DFT results

Li2HgTl (P4/mmm), (212) surface / r²SCAN+rVV10 / work function 3.47 eV
Pd3AgBi (P21/m), (10-1) surface / PBEsol / work function 4.45 eV
HfNi2Si3 (hafnium nickel silicide) (I4/mmm, tetragonal), (112) facet, no spin / r2SCAN / work function 4.38 eV
Zr4BN (Imma), (110) surface / r2SCAN / work function 3.60 eV